TiSi5Mo2Ru4 [I4/mmm, tetragonal] was studied in PBEsol, where its density of states within about 0.4 eV of the Fermi level equals 0.504 states/eV per atom.
MnZn12 [Im-3, cubic] (in the unit cell of MnAl12) was studied in PBEsol, where its density of states within about 0.4 eV of the Fermi level equals 0.423 states/eV per atom, its spin polarisation near the Fermi level equals -12.02 % and its largest spin moment on one atom equals 2.991 μB.
Al4BAs5 [R3m, rhombohedral] was studied in PET-OMat-S (machine-learned potential), where its shear modulus (Hill average) equals 42.07 GPa, its Young's modulus (Hill average) equals 105.7 GPa, its elastic constant C11 equals 128.6 GPa, its elastic constant C12 equals 44.93 GPa, its elastic constant C13 equals 36.52 GPa and its elastic constant C33 equals 160.1 GPa.
LiTaN2 [I-42d] was studied in PBEsol, where its elastic constant C33 equals 150.8 GPa, its elastic constant C44 equals 59.14 GPa, its Poisson's ratio (Hill average) equals 0.267, its longitudinal speed of sound in a polycrystal equals 4.441 km/s, its transverse speed of sound in a polycrystal equals 2.503 km/s and its elastic Debye temperature equals 353.0 K.
Within SOGGA11, MgZn2WAs4 [I-42m, tetragonal] is found to have a volume of 24.0 Å³/atom.
Ag2ZnSiS4 [I-4] (-0.8% uniaxial strain along [110]) was studied in HSE06 (remark: without LO-TO splitting), where its top optical phonon equals 504 cm-1.
Within PET-OMat-S (machine-learned potential), In5P4Sb [I-4, tetragonal] is found to have a lowest optical phonon at the zone centre (negative if imaginary) of 61.30 cm⁻¹.
Within HSE06, CoAl2 [Cmcm, orthorhombic] is found to have a computed band gap of 0.00 eV.
BaAg2VS4 [I222, orthorhombic] was studied in PET-OMat-S (machine-learned potential), where its shear modulus (Hill average) equals 14.64 GPa, its Young's modulus (Hill average) equals 38.90 GPa, its Poisson's ratio (Hill average) equals 0.328, its longitudinal speed of sound in a polycrystal equals 3.534 km/s, its transverse speed of sound in a polycrystal equals 1.786 km/s and its elastic Debye temperature equals 206.5 K.
SrPb2O2I2 [C2/m, monoclinic] was studied in rVV10, where its lowest optical phonon at the zone centre (negative if imaginary) equals 40.30 cm⁻¹.
α-PbO2-type GeO2 (shear strain of +5.4% between the [001] and [010] directions) was studied in HSE06, where its mean distance to the nearest neighbour equals 1.851 Å, its shortest distance from Ge to its first shell of neighbours equals 1.837 Å and its longest distance from Ge to its first shell of neighbours equals 1.980 Å.
NbAgCo3Ni [R3m, rhombohedral] (ε_biax = -0.75% in the (0001) plane) was studied in PBEsol, where its density of states within about 0.2 eV of the Fermi level equals 1.045 states/eV per atom, its spin polarisation near the Fermi level equals -43.17 %, its largest spin moment on one atom equals 0.876 μB, its energy relative to the unstrained cell equals 1.818 meV/atom and its mean in-plane stress, positive in tension equals -3.414 GPa.
CaWF6 [P312] was studied in PET-MAD-S 1.6 (machine-learned potential), where its shear modulus (Hill average) equals 12.77 GPa, its Young's modulus (Hill average) equals 33.96 GPa, its elastic constant C11 equals 35.50 GPa, its elastic constant C12 equals 24.56 GPa, its elastic constant C13 equals 33.58 GPa and its elastic constant C33 equals 75.69 GPa.
Within SevenNet-0 (machine-learned potential), HfInSn [Cmcm, orthorhombic] is found to have a shear modulus (Hill average) of 13.17 GPa, a Young's modulus (Hill average) of 37.54 GPa, a Poisson's ratio (Hill average) of 0.425, a longitudinal speed of sound in a polycrystal of 3.170 km/s, a transverse speed of sound in a polycrystal of 1.146 km/s and an elastic Debye temperature of 136.8 K.
Within DD-RSH-CAM, Cd4Mg2STe5 [P3m1] is found to have a computed band gap of 2.02 eV.
Within PET-OMat-S (machine-learned potential), Li2BaCaSb2 [P-3m1, trigonal] is found to have a volume of 28.2 Å³/atom.